DFT results

Calculations on N on the Ga site in gallium nitride (GaN) (charge -2, spin 1, about C1 symmetry, nucleus: Ga with 4 N at 1.84 to 2.01 Å, 2.79 Å from the atom with the most spin) with PBEsol on HSE06 geometries (remark: the state is in doubt; the ground state is unsure) yield a ⁶⁹Ga nuclear quadrupole coupling eQV_zz/h of -32.1 MHz and an atomic spin population (Voronoi partitioning) of 0.004 electrons.